[PET-OMAD-S (machine-learned potential)] Ga3Al2N4Sb (space group R3m): E_f = -0.74 eV/atom